Calculated properties

We ran DFT-r2SCAN on a Gaᵢ⁰ center in Ga₄AlP₃Sb₂ (Cm, No. 8) (30 atoms per supercell, pure elements as reference) and found that its E_form is 2.95 eV.